rev-vdW-DF2 gives TaSiC2 (Pm, no. 6) (-1.5% uniaxial strain along [001]) a density of states within about 0.4 eV of the Fermi level of 0.337 states/eV per atom.
PBE+D3(BJ) predicts that CuPt-ordered In0.5Ga0.5Sb has a lowest optical phonon at the zone centre (negative if imaginary) of 41.13 cm⁻¹.
PBE predicts that InCuO (Cmme) (at 1.5 GPa) (remark: doubtful) has a density of states within about 0.2 eV of the Fermi level of 0.110 states/eV per atom.
PBE+D3(BJ) predicts that ReTaS2Te2 (P3m1, no. 156) (+1.5% biaxial strain in the (0001) plane) has a volume of 21 Å³/atom.